Simulation summary

formula, space group, method, Im(ñ) of the film at 248 nm, refractive index n of the film at 248 nm
VWReB₆ (vanadium tungsten rhenium boride), R3̄m, "r2SCAN+rVV10, with independent particles", 2.12, 2.78